Within TASK, a normal Si–Si bond in the vicinity of the Si(001)-SiO$_{2}$ interface (model no. 2) (Δz = 1.9 Å into Si from interface 1, bonded to 2 O, 2 Si) (remark: one site in one model; shallow levels aren't counted) is found to have a stable charge across the gap of Si of 0.00 e.